DFT results

formula  space group  case  theory  magnetic moment [μB per atom]
TaCo2  Fd-3m  -3% uniaxial strain along [111]  DFT-HSE06  1.4
Zr2MnNi2  Immm  -  SCAN  0.7